When a neutral vacancy on the Al sublattice (V(Al)) (next to 4 Al, 4 In and 4 Zr) in tetragonal ordered ZrIn1.5Al1.5 in #115 (32-atom supercell, referenced to the pure elements) is calculated with DFT-PBE, the formation enthalpy is 0.2 eV.